indium gallium zinc oxide (ZnInGaO₄) (No. 160), substitutional Pt impurity at the Ga site, ordered structure, charge state -1, off-center Pt, free-carrier scattering neglected, defect concentration 1 × 10²⁰ cm⁻³, directionally averaged / HSE06 (partly with r2SCAN force constants) + T-matrix and Boltzmann transport (remark: the same calculation in r2SCAN missed its lab check on dopants that give free carriers; the real, disordered material conducts heat much less well) / lattice thermal conductivity at 300 K with defect scattering from the mass difference only 20.7 W/(m·K)
reaction IrCp(CO)2* + H* → Ir(CO)2* + CpH* on Ir(211) precovered with 5.5 H per nm², in-plane cell area 1.82 nm² / optB88-vdW//rev-vdW-DF2 (remark: the same calculation in rev-vdW-DF2 missed its lab check on clean surfaces' barriers; the clean surface's value is doubtful; the barrier may be too low, as DFT didn't follow the whole path; only an estimate, as no saddle converged; the clean surface's cell may differ in width) / ΔEa,app (covered − clean), with gas-phase reference states 1.77 eV
Zn₂SiO₄ in non-crystalline form, reaction Si-O + NH3 → Si-NH2 + H-O of one molecule with one Si-O bond, at one 1.65 Å bond selected for low product energy, attacked Si coordinated by 4 O, leaving O by 1 Si and 2 Zn, its other bonds at 119° and 123° to the breaking bond / rev-vdW-DF2 on r2SCAN+rVV10 geometries (remark: barely checked against measurements; a learned potential made the glass; other bonds change too; probably about 0.2 eV too low, to judge by coupled cluster on molecules; the search is unsure in glasses with a metal) / reaction barrier measured from the free molecule and the empty glass 1.64 eV
HfZrO4 (Pc), La on Hf's site next to a vacancy of O, polar orthorhombic phase, Hf and Zr in alternate (001) planes, charge -2, spin 1/2, on the O site with 2 Hf and 1 Zr at a mean 2.11 Å, about C1 symmetry, nucleus: La with 7 O at 2.33 to 2.89 Å, part of the defect, 3.53 Å from the atom with the most spin / HSE (remark: hardly checked against measurements for such a metal; the isotropic part lacks core polarization) / isotropic hyperfine constant a_iso of ¹³⁹La -26.6 MHz / anisotropic ¹³⁹La hyperfine coupling constant b (A∥ = a + 2b) 7.04 MHz
N_3≡P configuration, P substituting for the dangling-bond Si, near the interface of Si₃N₄ on the polar Al₀.₂₅Ga₀.₇₅N faces, N-face (0001̄) Al₀.₂₅Ga₀.₇₅N/a-Si₃N₄ interface 2, 1.0 Å into the Si₃N₄ / HSE (remark: one site in one model; shallow levels aren't counted; the defect moves or rebonds away from this site) / stable charge state at the VBM of Al₀.₂₅Ga₀.₇₅N 2 e / thermodynamically stable charge state at EF = E_CBM in Al₀.₂₅Ga₀.₇₅N -1 e
the product complex of the gas-phase ligand exchange MoO(CH3)3Cl + Al(CH3)3 → MoO(CH3)4 + Al(CH3)2Cl, singlet / PBE0-D3(BJ)//ωB97X-D3(BJ) (ωB97X-V for some structures) (remark: not checked against measurements) / H_rel (298 K, separated reactants as zero) -113.9 kJ mol⁻¹
a-SiO₂ carrying 1.4 free OH nm⁻², ligand transfer O* + SiF4 → O-SiF3* + F*, which hands F to a top Si atom (originally bonded to 4 O), surface area of 1.45 nm² per cell / transition-state theory on ωB97M-V//r2SCAN+rVV10 with a CCSD(T) cluster correction (remark: not checked against measurements; one patch of a glass that a learned potential made; the site is in a strained three-membered ring; the surface is metastable, as it has a lower form) / log10 of the reaction rate per free site (s⁻¹) from the gas at 1 Torr and 150 °C -8.0 / log10 of the reaction rate per free site (s⁻¹) from the gas at 1 Torr and 250 °C -6.2 / log10 of the reaction rate per free site (s⁻¹) from the gas at 1 Torr and 350 °C -5.1 / log10 of the rate constant (s⁻¹) from the adsorbed state at 150 °C -2.2 / log10 of the rate constant (s⁻¹) from the adsorbed state at 250 °C 0.4 / log10 of the rate constant (s⁻¹) from the adsorbed state at 350 °C 2.2
HfO₂ layer on the (110) surface of GaAs, As atom (bonded to 3 Ga at 2.42 to 2.46 Å; 0.0 Å from the defect's centre; 0.7 Å into the GaAs from the interface) at an As dangling bond (backed by three Ga) (charge -1; 0.7 Å into the GaAs from the interface) in a stack / PBEsol ΔSCF on HSE06 geometries (remark: atoms' shifts narrowly missed their lab check; one small model of the interface) / As 3d chemical shift relative to the same atom in the absence of the defect -1.09 eV / initial-state contribution to the As 3d core-level shift relative to the same atom without the defect -0.86 eV / ΔEB^final(As 3d), screening term only, vs. the same atom without the defect -0.23 eV